Calculated properties

According to PBEsol (partly with r2SCAN force constants) + T-matrix and Boltzmann transport, a Sn_Ga center in GaInZnO4 (R3m) (ordered model, charge +1, no free-carrier scattering, 1e20 defects/cm³) (remark: the same calculation in r2SCAN missed its lab check on dopants that give free carriers; the defect's scattering is probably a little low; the real, disordered material conducts heat much less well) has an average defect scattering rate of 0.5 THz phonons from the force-constant difference alone of 0.0032 ns⁻¹, an average defect scattering rate of 1 THz phonons from the force-constant difference alone of 0.049 ns⁻¹, an average defect scattering rate of 1.5 THz phonons from the force-constant difference alone of 0.26 ns⁻¹, an average defect scattering rate of 2 THz phonons from the force-constant difference alone of 0.96 ns⁻¹, an average defect scattering rate of 3 THz phonons from the force-constant difference alone of 15 ns⁻¹ and an average defect scattering rate of 4 THz phonons from the force-constant difference alone of 13 ns⁻¹. According to HSE06 (partly with r2SCAN force constants) + T-matrix and Boltzmann transport, S on O's site in alpha-Al2O3 (R-3c) (neutral, 1e20 defects/cm³) (remark: the same calculation in r2SCAN missed its lab check) has an average defect scattering rate of 2 THz phonons from the force-constant difference alone of 0.31 ns⁻¹, an average defect scattering rate of 3 THz phonons from the force-constant difference alone of 1.7 ns⁻¹, an average defect scattering rate of 4 THz phonons from the force-constant difference alone of 6.3 ns⁻¹, an average defect scattering rate of 6 THz phonons from the force-constant difference alone of 97 ns⁻¹, an average defect scattering rate of 8 THz phonons from the force-constant difference alone of 130 ns⁻¹ and an average defect scattering rate of 12 THz phonons from the force-constant difference alone of 170 ns⁻¹. According to r2SCAN + T-matrix and Boltzmann transport, a C_P center in zinc-blende InP (charge -1, no free-carrier scattering, 1e20 defects/cm³) (remark: this method missed its lab check on dopants that give free carriers; the defect's scattering is probably a little low) has an average defect scattering rate of 0.5 THz phonons from the force-constant difference alone of 0.0038 ns⁻¹, an average defect scattering rate of 1 THz phonons from the force-constant difference alone of 0.17 ns⁻¹, an average defect scattering rate of 1.5 THz phonons from the force-constant difference alone of 4.2 ns⁻¹, an average defect scattering rate of 2 THz phonons from the force-constant difference alone of 27 ns⁻¹ and an average defect scattering rate of 3 THz phonons from the force-constant difference alone of 90 ns⁻¹. At the HSE06 (partly with r2SCAN force constants) + T-matrix and Boltzmann transport level, a Zn_In center in zinc-blende InAs (charge -1, no free-carrier scattering, 1e20 defects/cm³) (remark: the same calculation in r2SCAN missed its lab check on dopants that give free carriers; the defect's scattering is probably a little low; the change in the bonds probably reaches beyond the atoms calculated) shows an average defect scattering rate of 0.5 THz phonons from the force-constant difference alone of 0.0070 ns⁻¹, an average defect scattering rate of 1 THz phonons from the force-constant difference alone of 0.20 ns⁻¹, an average defect scattering rate of 1.5 THz phonons from the force-constant difference alone of 2.0 ns⁻¹ and an average defect scattering rate of 2 THz phonons from the force-constant difference alone of 6.8 ns⁻¹. According to r2SCAN + T-matrix and Boltzmann transport, a Sn_Ga center in alpha-Ga2O3 (charge +1, no free-carrier scattering, 1e20 defects/cm³) (remark: this method missed its lab check on dopants that give free carriers; the defect's scattering is probably a little low) has an average defect scattering rate of 1.5 THz phonons from the force-constant difference alone of 0.14 ns⁻¹, an average defect scattering rate of 2 THz phonons from the force-constant difference alone of 0.53 ns⁻¹, an average defect scattering rate of 3 THz phonons from the force-constant difference alone of 4.0 ns⁻¹, an average defect scattering rate of 4 THz phonons from the force-constant difference alone of 16 ns⁻¹, an average defect scattering rate of 6 THz phonons from the force-constant difference alone of 13 ns⁻¹ and an average defect scattering rate of 8 THz phonons from the force-constant difference alone of 43 ns⁻¹. According to r2SCAN + T-matrix and Boltzmann transport, a Ca_Si center in β-Si3N4 (charge -2, no free-carrier scattering, 1e20 defects/cm³) (remark: this method missed its lab check on dopants that give free carriers; the defect's scattering is probably a little low; this method makes the pure crystal's conductivity far too high) has an average defect scattering rate of 2 THz phonons from the force-constant difference alone of 9.1 ns⁻¹, an average defect scattering rate of 3 THz phonons from the force-constant difference alone of 200 ns⁻¹, an average defect scattering rate of 4 THz phonons from the force-constant difference alone of 200 ns⁻¹, an average defect scattering rate of 6 THz phonons from the force-constant difference alone of 280 ns⁻¹, an average defect scattering rate of 8 THz phonons from the force-constant difference alone of 210 ns⁻¹ and an average defect scattering rate of 12 THz phonons from the force-constant difference alone of 160 ns⁻¹. At the PBEsol (partly with r2SCAN force constants) + T-matrix and Boltzmann transport level, Ag on Si's site in 4H-SiC (P63mc) (4H polytype, hexagonal (h) Si site, neutral, 3 unpaired electrons, 1e20 defects/cm³) (remark: the same calculation in r2SCAN missed its lab check; leaves out scattering by the defect's spin or reorientation; from a small supercell, whose images affect the defect strongly) shows an average defect scattering rate of 2 THz phonons from the force-constant difference alone of 0.23 ns⁻¹, an average defect scattering rate of 3 THz phonons from the force-constant difference alone of 1.3 ns⁻¹, an average defect scattering rate of 4 THz phonons from the force-constant difference alone of 5.1 ns⁻¹, an average defect scattering rate of 6 THz phonons from the force-constant difference alone of 120 ns⁻¹, an average defect scattering rate of 8 THz phonons from the force-constant difference alone of 110 ns⁻¹ and an average defect scattering rate of 12 THz phonons from the force-constant difference alone of 88 ns⁻¹. At the HSE06 (partly with r2SCAN force constants) + T-matrix and Boltzmann transport level, Mn on Mg's site in MgO (Fm-3m) (charge +2, 3 unpaired electrons, no free-carrier scattering, 1e20 defects/cm³) (remark: the same calculation in r2SCAN missed its lab check on dopants that give free carriers; the defect's scattering is probably a little low; leaves out scattering by the defect's spin or reorientation) shows an average defect scattering rate of 2 THz phonons from the force-constant difference alone of 0.10 ns⁻¹, an average defect scattering rate of 3 THz phonons from the force-constant difference alone of 0.53 ns⁻¹, an average defect scattering rate of 4 THz phonons from the force-constant difference alone of 1.6 ns⁻¹, an average defect scattering rate of 6 THz phonons from the force-constant difference alone of 25 ns⁻¹, an average defect scattering rate of 8 THz phonons from the force-constant difference alone of 86 ns⁻¹ and an average defect scattering rate of 12 THz phonons from the force-constant difference alone of 150 ns⁻¹. According to r2SCAN + T-matrix and Boltzmann transport, a Cu_i center in wurtzite GaN (charge +1, no free-carrier scattering, 1e20 defects/cm³) (remark: this method missed its lab check on dopants that give free carriers; the defect's scattering is probably a little low) has an average defect scattering rate of 1 THz phonons from the force-constant difference alone of 0.031 ns⁻¹, an average defect scattering rate of 1.5 THz phonons from the force-constant difference alone of 0.19 ns⁻¹, an average defect scattering rate of 2 THz phonons from the force-constant difference alone of 0.78 ns⁻¹, an average defect scattering rate of 3 THz phonons from the force-constant difference alone of 7.2 ns⁻¹, an average defect scattering rate of 4 THz phonons from the force-constant difference alone of 59 ns⁻¹ and an average defect scattering rate of 6 THz phonons from the force-constant difference alone of 92 ns⁻¹. According to r2SCAN + T-matrix and Boltzmann transport, Sb on C's site in C (Fd-3m) (neutral, 1 unpaired electron, 1e20 defects/cm³) (remark: this method missed its lab check; leaves out scattering by the defect's spin or reorientation; rough, as its electronic state depends on the k-points; the force constants are rough; sensitive to a small gap between the defect's levels) has an average defect scattering rate of 4 THz phonons from the force-constant difference alone of 0.73 ns⁻¹, an average defect scattering rate of 6 THz phonons from the force-constant difference alone of 4.3 ns⁻¹, an average defect scattering rate of 8 THz phonons from the force-constant difference alone of 18 ns⁻¹, an average defect scattering rate of 12 THz phonons from the force-constant difference alone of 220 ns⁻¹, an average defect scattering rate of 16 THz phonons from the force-constant difference alone of 200 ns⁻¹ and an average defect scattering rate of 24 THz phonons from the force-constant difference alone of 120 ns⁻¹. According to PBEsol (partly with r2SCAN force constants) + T-matrix and Boltzmann transport, a C_B center in cubic BN (charge +1, no free-carrier scattering, 1e20 defects/cm³) (remark: the same calculation in r2SCAN missed its lab check on dopants that give free carriers; the defect's scattering is probably a little low) has an average defect scattering rate of 3 THz phonons from the force-constant difference alone of 0.0031 ns⁻¹, an average defect scattering rate of 4 THz phonons from the force-constant difference alone of 0.011 ns⁻¹, an average defect scattering rate of 6 THz phonons from the force-constant difference alone of 0.070 ns⁻¹, an average defect scattering rate of 8 THz phonons from the force-constant difference alone of 0.25 ns⁻¹, an average defect scattering rate of 12 THz phonons from the force-constant difference alone of 1.6 ns⁻¹ and an average defect scattering rate of 16 THz phonons from the force-constant difference alone of 7.1 ns⁻¹. According to HSE06 (partly with r2SCAN force constants) + T-matrix and Boltzmann transport, a Fe_In center in bixbyite In2O3 (Ia-3) (S6-symmetric In site, neutral, 5 unpaired electrons, 1e20 defects/cm³) (remark: the same calculation in r2SCAN missed its lab check; leaves out scattering by the defect's spin or reorientation) has an average defect scattering rate of 0.5 THz phonons from the force-constant difference alone of 0.0012 ns⁻¹, an average defect scattering rate of 1 THz phonons from the force-constant difference alone of 0.020 ns⁻¹, an average defect scattering rate of 1.5 THz phonons from the force-constant difference alone of 0.11 ns⁻¹, an average defect scattering rate of 2 THz phonons from the force-constant difference alone of 0.44 ns⁻¹, an average defect scattering rate of 3 THz phonons from the force-constant difference alone of 6.6 ns⁻¹ and an average defect scattering rate of 4 THz phonons from the force-constant difference alone of 23 ns⁻¹. According to HSE06 (partly with r2SCAN force constants) + T-matrix and Boltzmann transport, La on Ge's site in zinc-blende GeSi (F-43m) (ordered model, charge -1, La relaxed off the site, like an interstitial beside a vacancy, no free-carrier scattering, 1e20 defects/cm³) (remark: the same calculation in r2SCAN missed its lab check on dopants that give free carriers; from a small supercell, whose images affect the defect strongly; the real, disordered material conducts heat much less well; rough, as an atom is too loosely held to be harmonic) has an average defect scattering rate of 0.5 THz phonons from the force-constant difference alone of 0.19 ns⁻¹, an average defect scattering rate of 1 THz phonons from the force-constant difference alone of 12 ns⁻¹, an average defect scattering rate of 1.5 THz phonons from the force-constant difference alone of 76 ns⁻¹, an average defect scattering rate of 2 THz phonons from the force-constant difference alone of 150 ns⁻¹, an average defect scattering rate of 3 THz phonons from the force-constant difference alone of 160 ns⁻¹ and an average defect scattering rate of 4 THz phonons from the force-constant difference alone of 140 ns⁻¹. According to r2SCAN + T-matrix and Boltzmann transport, a Bi_Ge center in Ge-I (charge +1, no free-carrier scattering, 1e20 defects/cm³) (remark: this method missed its lab check on dopants that give free carriers) has an average defect scattering rate of 0.5 THz phonons from the force-constant difference alone of 0.0042 ns⁻¹, an average defect scattering rate of 1 THz phonons from the force-constant difference alone of 0.082 ns⁻¹, an average defect scattering rate of 1.5 THz phonons from the force-constant difference alone of 0.87 ns⁻¹, an average defect scattering rate of 2 THz phonons from the force-constant difference alone of 18 ns⁻¹, an average defect scattering rate of 3 THz phonons from the force-constant difference alone of 18 ns⁻¹ and an average defect scattering rate of 4 THz phonons from the force-constant difference alone of 3.3 ns⁻¹. At the PBEsol (partly with r2SCAN force constants) + T-matrix and Boltzmann transport level, a W_Sn center in rutile SnO2 (charge +2, no free-carrier scattering, 1e20 defects/cm³) (remark: the same calculation in r2SCAN missed its lab check on dopants that give free carriers; the defect's scattering is probably a little low; the change in the bonds probably reaches beyond the atoms calculated) shows an average defect scattering rate of 1.5 THz phonons from the force-constant difference alone of 1.5 ns⁻¹, an average defect scattering rate of 2 THz phonons from the force-constant difference alone of 17 ns⁻¹, an average defect scattering rate of 3 THz phonons from the force-constant difference alone of 57 ns⁻¹, an average defect scattering rate of 4 THz phonons from the force-constant difference alone of 56 ns⁻¹, an average defect scattering rate of 6 THz phonons from the force-constant difference alone of 74 ns⁻¹ and an average defect scattering rate of 8 THz phonons from the force-constant difference alone of 150 ns⁻¹. According to r2SCAN + T-matrix and Boltzmann transport, a B_Al center in zinc-blende AlAs (F-43m) (neutral, 1e20 defects/cm³) (remark: this method missed its lab check) has an average defect scattering rate of 0.5 THz phonons from the force-constant difference alone of 0.0060 ns⁻¹, an average defect scattering rate of 1 THz phonons from the force-constant difference alone of 0.11 ns⁻¹, an average defect scattering rate of 1.5 THz phonons from the force-constant difference alone of 0.73 ns⁻¹, an average defect scattering rate of 2 THz phonons from the force-constant difference alone of 3.8 ns⁻¹, an average defect scattering rate of 3 THz phonons from the force-constant difference alone of 38 ns⁻¹ and an average defect scattering rate of 4 THz phonons from the force-constant difference alone of 67 ns⁻¹.